Simulation summary

[optB86b-vdW on r²SCAN geometries] cubic NbC (space group Fm-3m, No. 225), cadmium-for-niobium substitution (remark: not checked against measurements): defect formation energy of dissolved Cd, chemical potentials fixed by bulk Cd and bulk Nb = 5.47 eV
[PBEsol on r²SCAN geometries] added Nb atom in a-Si3N4, defect charge +2, EF at mid-gap, mean over cells (lowest-energy site in each) (remark: not checked against measurements; a learned potential made the glass; the guest binds to a flaw of the glass in some cells): solution energy relative to bulk Nb = 1.55 eV, formation energy with μ_Nb set to the energy of an isolated Nb atom = -6.16 eV
[r²SCAN+rVV10 on r²SCAN geometries] amorphous SiBCN with 8% H and one added Rh atom, defect charge -1, EF at mid-gap, mean over cells (lowest-energy site in each) (remark: not checked against measurements; the glass is a bond-switching model; the guest binds to a flaw of the glass in some cells; the glass settled further in some cells): solution energy relative to bulk Rh = 0.22 eV, formation energy with μ_Rh set to the energy of an isolated Rh atom = -5.57 eV
[r²SCAN+rVV10 on r²SCAN geometries] an extra Ge atom in hydrogenated amorphous silicon, with 10% H, charge 0, mean over cells' lowest sites (remark: not checked against measurements; a learned potential made the glass): solution energy relative to bulk Ge = -0.40 eV, formation energy with μ_Ge set to the energy of an isolated Ge atom = -4.46 eV
[PBEsol on r²SCAN geometries] cubic TiN (space group Fm-3m, No. 225), antimony-for-titanium substitution (remark: not checked against measurements): defect formation energy of dissolved Sb, chemical potentials fixed by bulk Sb and bulk Ti = 8.08 eV
[optB86b-vdW on r²SCAN geometries] cubic NiSi2 (space group Fm-3m, No. 225), tin-for-silicon substitution, chemical potentials bounded by the elemental phases or spontaneous vacancy formation, competing compounds not considered (remark: not checked against measurements): heat of solution of bulk tin at the Ni-rich limit = 0.69 eV, heat of solution of bulk tin at the Si-rich limit = 1.18 eV
[r2SCAN meta-GGA] added La atom in a-HfSiO4, defect charge +3, EF at mid-gap, mean over cells (lowest-energy site in each) (remark: not checked against measurements; a learned potential made the glass; the glass settled further in some cells): solution energy relative to bulk La = -5.08 eV, formation energy with μ_La set to the energy of an isolated La atom = -9.01 eV
[PBEsol on r²SCAN geometries] hexagonal NbB2 (space group P6/mmm, No. 191), rhodium-for-niobium substitution (remark: not checked against measurements): defect formation energy of dissolved Rh, chemical potentials fixed by bulk Rh and bulk Nb = 2.55 eV